cubic InAgCs$_2$Cl$_6$
functional: r²SCAN+rVV10
rms vibrational amplitude of cesium along a single axis at T = 0 K: 0.051 Å
rms vibrational amplitude of silver along a single axis at T = 0 K: 0.048 Å
rms vibrational amplitude of indium along a single axis at T = 0 K: 0.040 Å
rms vibrational amplitude of chlorine along a single axis at T = 0 K: 0.067 Å

rhombohedral Ni$_3$CaCs$_4$F$_{12}$ in R$\bar{3}$m
functional: r²SCAN+U
rms vibrational amplitude of cesium along a single axis at T = 0 K: 0.044 Å
rms vibrational amplitude of calcium along a single axis at T = 0 K: 0.046 Å
rms vibrational amplitude of nickel along a single axis at T = 0 K: 0.042 Å
rms vibrational amplitude of fluorine along a single axis at T = 0 K: 0.066 Å

post-perovskite IrCaO$_3$
functional: DFT (r2SCAN)
rms vibrational amplitude of calcium along a single axis at T = 0 K: 0.046 Å
rms vibrational amplitude of iridium along a single axis at T = 0 K: 0.025 Å
rms vibrational amplitude of oxygen along a single axis at T = 0 K: 0.052 Å

rhombohedral CaAl$_2$O$_7$B$_2$ in R$\bar{3}$c
functional: DFT (r2SCAN)
rms vibrational amplitude of calcium along a single axis at T = 0 K: 0.049 Å
rms vibrational amplitude of aluminum along a single axis at T = 0 K: 0.045 Å
rms vibrational amplitude of boron along a single axis at T = 0 K: 0.053 Å
rms vibrational amplitude of oxygen along a single axis at T = 0 K: 0.061 Å

rhombohedral VCrO$_3$ in R$\bar{3}$
functional: r²SCAN+U
rms vibrational amplitude of chromium along a single axis at T = 0 K: 0.035 Å
rms vibrational amplitude of vanadium along a single axis at T = 0 K: 0.036 Å
rms vibrational amplitude of oxygen along a single axis at T = 0 K: 0.050 Å

trigonal Ru$_2$CaBa$_3$O$_9$ in P$\bar{3}$m1
functional: DFT (r2SCAN)
rms vibrational amplitude of barium along a single axis at T = 0 K: 0.036 Å
rms vibrational amplitude of calcium along a single axis at T = 0 K: 0.042 Å
rms vibrational amplitude of ruthenium along a single axis at T = 0 K: 0.030 Å
rms vibrational amplitude of oxygen along a single axis at T = 0 K: 0.060 Å

Ba3CoScO6 in R-3c
functional: r²SCAN+U
rms vibrational amplitude of barium along a single axis at T = 0 K: 0.035 Å
rms vibrational amplitude of cobalt along a single axis at T = 0 K: 0.035 Å
rms vibrational amplitude of scandium along a single axis at T = 0 K: 0.039 Å
rms vibrational amplitude of oxygen along a single axis at T = 0 K: 0.057 Å

ErBi2O4I in P4/mmm
functional: DFT (r2SCAN)
rms vibrational amplitude of erbium along a single axis at T = 0 K: 0.032 Å
rms vibrational amplitude of bismuth along a single axis at T = 0 K: 0.030 Å
rms vibrational amplitude of oxygen along a single axis at T = 0 K: 0.056 Å
rms vibrational amplitude of iodine along a single axis at T = 0 K: 0.044 Å

Zr2Fe3Ge in P63/mmc
functional: DFT (r2SCAN)
rms vibrational amplitude of zirconium along a single axis at T = 0 K: 0.035 Å
rms vibrational amplitude of iron along a single axis at T = 0 K: 0.039 Å
rms vibrational amplitude of germanium along a single axis at T = 0 K: 0.037 Å

tetragonal ordered CuIn$_{0.5}$Al$_{0.5}$S$_2$ in I$\bar{4}$2m
functional: DFT (r2SCAN)
rms vibrational amplitude of copper along a single axis at T = 0 K: 0.054 Å
rms vibrational amplitude of indium along a single axis at T = 0 K: 0.041 Å
rms vibrational amplitude of aluminum along a single axis at T = 0 K: 0.051 Å
rms vibrational amplitude of sulfur along a single axis at T = 0 K: 0.050 Å

monoclinic SrCO$_3$ in P2$_1$/m
functional: DFT (r2SCAN)
rms vibrational amplitude of strontium along a single axis at T = 0 K: 0.041 Å
rms vibrational amplitude of carbon along a single axis at T = 0 K: 0.053 Å
rms vibrational amplitude of oxygen along a single axis at T = 0 K: 0.067 Å

cubic Ti$_4$ON$_3$ in Pm$\bar{3}$m
functional: DFT (r2SCAN)
rms vibrational amplitude of titanium along a single axis at T = 0 K: 0.042 Å
rms vibrational amplitude of oxygen along a single axis at T = 0 K: 0.052 Å
rms vibrational amplitude of nitrogen along a single axis at T = 0 K: 0.050 Å